Computed values

| compound | system | method | remark | result |
|---|---|---|---|---|
| reaction Ru(C2H5)Cp(CO)2* → RuCp(CO)2* + C2H5* on Ru(0001) precovered with 3.8 NH per nm² | slab cell with a surface area of 1.59 nm² | RPBE//rev-vdW-DF2 | the reactant is unbound in this method, so this means little | energy barrier for the surface reaction from the adsorbed initial state 0.77 eV |
| elementary step SiH3Cl* + * → SiH2Cl* + H* on Mo(111) | - | rev-vdW-DF2 | this method missed its lab check; it probably has a faster way to split | energy barrier for the surface reaction from the adsorbed initial state 0.03 eV; apparent activation energy relative to the gas-phase reactant -1.90 eV |